Calculated properties

clean Si(001)-2×1 with +3.0% in-plane biaxial strain, reaction AsH3(g) → AsH2* + H* (dissociative adsorption) at the two atoms of one dimer (bare Si and bare Si), lateral cell area of 2.51 nm² / transition-state theory on HSE06-D3(BJ)//r2SCAN+rVV10 (remark: r2SCAN+rVV10 missed its lab check on barriers) / log10 of the rate constant in s⁻¹ from the adsorbed state at 400 °C 8.8 / log10 of the rate constant in s⁻¹ from the adsorbed state at 600 °C 9.7 / log10 of the rate constant in s⁻¹ from the adsorbed state at 800 °C 10.3 / log10 of the rate constant in s⁻¹ from the adsorbed state at 1000 °C 10.7
Si(110) with H termination away from the reaction site, reaction Cl* + H* → HCl(g) (recombinative desorption) at two bonded surface atoms (Si-Cl and Ge-H), lateral cell area of 1.25 nm² / transition-state theory on RPBE//r2SCAN+rVV10 (remark: r2SCAN+rVV10 missed its lab check on barriers; the products lie above the transition state) / common logarithm of the reaction rate constant over the barrier (s⁻¹) at T = 400 °C -2.4 / common logarithm of the reaction rate constant over the barrier (s⁻¹) at T = 600 °C 1.3 / common logarithm of the reaction rate constant over the barrier (s⁻¹) at T = 800 °C 3.6 / common logarithm of the reaction rate constant over the barrier (s⁻¹) at T = 1000 °C 5.1
otherwise clean Ge(001)-2×1, reaction BCl2* → BCl* + Cl* (decomposition of an adsorbed fragment; the group's Cl moves to a surface Ge atom that is two bonds from its site, and its B atom bonds to a surface Ge atom that is two bonds from its site) at the two atoms of one dimer (Ge-BCl2 and Ge-Cl), 2.56 nm² cell / transition-state theory on r2SCAN+rVV10 (remark: this method missed its lab check on barriers) / common logarithm of the reaction rate constant over the barrier (s⁻¹) at T = 300 °C 2.1 / common logarithm of the reaction rate constant over the barrier (s⁻¹) at T = 400 °C 3.7 / common logarithm of the reaction rate constant over the barrier (s⁻¹) at T = 500 °C 4.9
a-SiO2 (4.1 Si-CH3/nm²), etch step (*O)3Si(CH3) + HF(g) + HF(g) → (*O)2SiF(CH3) + *OH + HF(g) (HF breaking the Si-O back bond, with a second HF as the proton's relay), scission of the 1.66 Å bond at the Si with starting bonds Si-O 1.61, 1.64, 1.66 Å and Si-C 1.84 Å, in-plane cell area 1.45 nm² / transition-state theory on HSE06-D3(BJ)//r2SCAN+rVV10 (remark: r2SCAN+rVV10 missed its lab check on barriers; may include the release of crowding strain; one patch of a glass that a learned potential made; one site of one small amorphous model) / log10 of the rate constant in s⁻¹ for reaction from the adsorbed state at 25 °C -7.5 / log10 of the rate constant in s⁻¹ for reaction from the adsorbed state at 250 °C 0.3 / log10 of the rate constant in s⁻¹ for reaction from the adsorbed state at 600 °C 4.4
β-Si3N4(0001) with 6.0 NH2 and 6.0 NH per nm², reaction N-H* + HfCp(NMe2)3 → N-Hf(NMe2)3* + CpH (first ligand exchange), 1.50 nm² cell / transition-state theory on HSE06-D3(BJ)//r2SCAN+rVV10 (remark: r2SCAN+rVV10 missed its lab check on barriers; a higher saddle may lie on the way) / log10 of the rate constant in s⁻¹ from the adsorbed state at 100 °C -12.6 / log10 of the rate constant in s⁻¹ from the adsorbed state at 200 °C -7.2 / log10 of the rate constant in s⁻¹ from the adsorbed state at 300 °C -3.6 / log10 of the rate constant in s⁻¹ from the adsorbed state at 400 °C -1.1
bilayer-stepped 4H-SiC(000-1), otherwise H-saturated, reaction NH2* → NH* + H* (decomposition of an adsorbed fragment; the group's H moves to a surface Si atom that is two bonds from its site) at two neighbouring atoms of a step's edge (Si-NH2 and bare Si), lateral cell area of 2.62 nm² / transition-state theory on rev-vdW-DF2//r2SCAN+rVV10 (remark: r2SCAN+rVV10 missed its lab check on barriers) / common logarithm of the reaction rate constant over the barrier (s⁻¹) at T = 1100 °C 7.3 / common logarithm of the reaction rate constant over the barrier (s⁻¹) at T = 1350 °C 8.2 / common logarithm of the reaction rate constant over the barrier (s⁻¹) at T = 1600 °C 8.8